First-principles data

SevenNet-l3i5 (machine-learned potential) gives tetragonal AcZnPO in P4/nmm a Hill-averaged shear modulus G_H of 34.38 GPa, an E_VRH of 92.36 GPa, an elastic stiffness coefficient c11 of 178.4 GPa, an elastic stiffness coefficient c12 of 68.40 GPa, an elastic stiffness coefficient c13 of 73.86 GPa and an elastic stiffness coefficient c33 of 114.5 GPa. rev-vdW-DF2 gives cubic ScTiIrNi(110) in F-43m (10.9 Å thin film) (remark: doubtful: it includes the strain energy of another functional's geometry) a surface energy γ of 1.7 J m⁻². v2-sregTM gives the (110) surface of MgAg2TeSe4 in Imma (13.9 Å film) a vacuum work function of 4.9 eV. SevenNet-0 (machine-learned potential) gives a neutral aluminum vacancy (VAl) (site 2 of 2) in monoclinic Ga6Al2NP7 in Cm (48-atom supercell, elemental reference states) a ΔE_f of 3.4 eV. HSE06 predicts that monoclinic MgSc5N6(010) in C2/m (4.7 Å thin film) has a computed bandgap energy of 0.0 eV. r2SCAN predicts that orthorhombic Cu2InSn(001) in Pmmn (7.1 Å thin film) (remark: doubtful) has a vacuum work function of 3.9 eV. r2SCAN predicts that a neutral native germanium interstitial (Ge_{i}) in trigonal Ge5C in P-3m1 (36-atom cell, Ge-rich growth conditions) has a ΔE_f of 1.3 eV. r2SCAN gives Nb substituting for Ta (8-fold site) in Ta3Ru4Al in R-3m (1 in 12) a lattice constant a of 4.384 Å, a c lattice constant of 21.77 Å, a mean distance between the dopant and its 8 nearest neighbours of 2.743 Å and a relative change in volume per atom of 0.053 %. PET-OMat-S (machine-learned potential) gives the (100) surface of MnNiCu2 in I-4m2 (7.2 Å film) a surface energy γ of 1.9 J m⁻². PBEsol predicts that the (010) surface of PtNi2Cu3 in Cm (7.8 Å film) has an electronic DOS in a window of about ±0.2 eV centered on the Fermi energy of 1.046 states/eV per atom, a spin polarisation of the electronic states near the Fermi level of -51.18 % and a largest on-site spin moment of 0.661 Bohr magnetons. HSE06 gives orthorhombic SrCaMnSe3 in Cmcm (remark: not the ground state) a computed largest gap near E_F of 2.163 eV, a computed occupied-unoccupied gap of 2.163 eV and a largest on-site spin moment of 4.430 Bohr magnetons. WC gives orthorhombic Hf3P in Cmcm (remark: doubtful: it includes the strain energy of another functional's geometry) a formation energy from the elements of -0.8 eV per atom. r2SCAN+SOC predicts that Ta substituting for Al in Al in Fm-3m (3.7% Ta) has an electronic DOS in a window of about ±0.4 eV centered on the Fermi energy of 0.405 states/eV per atom. r2SCAN gives an antimony atom occupying a silicon lattice site (SbSi) (site 3 of 4) in monoclinic SnSi2N4 in Pm (1/8 substitution) a substitution energy E_sub of 6.3 eV. PBEsol gives a neutral tin vacancy (VSn) (site 2 of 3) in tetragonal Ba2AgZn3Sn4 in P-4m2 (30-site supercell) an electronic DOS in a window of about ±0.4 eV centered on the Fermi energy of 0.310 states/eV per atom. PBEsol gives rhombohedral Ba2Pd6GeAs in R-3m an electronic DOS in a window of about ±0.4 eV centered on the Fermi energy of 0.377 states/eV per atom. r2SCAN+rVV10 gives rhombohedral TiV2NiSi2 in R-3m an electronic DOS in a window of about ±0.2 eV centered on the Fermi energy of 0.798 states/eV per atom. r2SCAN gives a neutral zirconium vacancy (VZr) (site 3 of 4) in monoclinic Zr7CN6 in C2/m (42-atom supercell, elemental reference states) a ΔE_f of 2.9 eV. HSE06 gives orthorhombic Ga3AlBAs5 in Imm2 a computed smallest direct gap of 1.302 eV and a hole effective mass (harmonic mean over directions) of 0.192 m_e. PBEsol gives rhombohedral MnPt2Al4 in R-3m an electronic DOS in a window of about ±0.4 eV centered on the Fermi energy of 0.562 states/eV per atom, a spin polarisation of the electronic states near the Fermi level of -61.00 % and a largest on-site spin moment of 2.177 Bohr magnetons. r2SCAN gives tetragonal MgSc5Zn4 in P4/mmm a mean atomic volume of 19 Å³ per atom. TM gives a gallium atom occupying a niobium lattice site (GaNb) in wolframite-type scandium niobate in P2/c (1/4 substitution) a total spin moment per cell of 2 Bohr magnetons and a largest on-site spin moment of 0.613 Bohr magnetons. r2SCAN gives trigonal Zr6MnSi2 in P31m an electronic DOS in a window of about ±0.4 eV centered on the Fermi energy of 1.017 states/eV per atom. HSE06 predicts that rhombohedral Cu3Si2 in R-3m has a computed bandgap energy of 0.0 eV. LDA predicts that a neutral germanium vacancy (VGe) in monoclinic SnGeSTe in Pm (32-atom supercell, elemental reference states) (remark: doubtful: it includes the strain energy of another functional's geometry) has a ΔE_f of -0.2 eV. r2SCAN+D4 gives rhombohedral CsBiSTe(11-20) in R3m (13.0 Å thin film) an ionization energy of 4.2 eV. GAM predicts that the (100) surface of GaAl4P2As3 in I-4m2 (5.9 Å film) has a computed smallest direct gap of 0.706 eV. HISS predicts that the (010) surface of CoPt2Ni3 in Cm (3.9 Å film) has an electronic DOS in a window of about ±0.2 eV centered on the Fermi energy of 0.214 states/eV per atom and a spin polarisation of the electronic states near the Fermi level of -2.98 %. PBEsol gives a phosphorus atom occupying a nitrogen lattice site (PN) (site 2 of 2) in hexagonal Ta5CN4 in P-6m2 (1/16 substitution) a substitution energy E_sub of 3.0 eV. PBEsol gives MnRh5Cu2 in I4/mmm an electronic DOS in a window of about ±0.2 eV centered on the Fermi energy of 0.982 states/eV per atom, a spin polarisation of the electronic states near the Fermi level of 24.12 %, a Hill-averaged shear modulus G_H of 120.3 GPa, an E_VRH of 308.1 GPa, an elastic stiffness coefficient c11 of 369.5 GPa and an elastic stiffness coefficient c12 of 168.9 GPa. r2SCAN predicts that a neutral Co-on-Al antisite (next to 6 Al, 2 Co, 4 Ni and 2 Rh) in RhCoNi4Al6 in Pmm2 (24-atom cell, from the pure elements) has a ΔE_f of 1.6 eV. r2SCAN-L gives triclinic Ba2CaB2Se2S4 in P-1 (remark: doubtful: it includes the strain energy of another functional's geometry) a formation energy from the elements of -1.5 eV per atom.